NaLi₇O₄ (Cm) was studied in SevenNet-0 (machine-learned potential), where its formation enthalpy equals -1.72 eV atom⁻¹.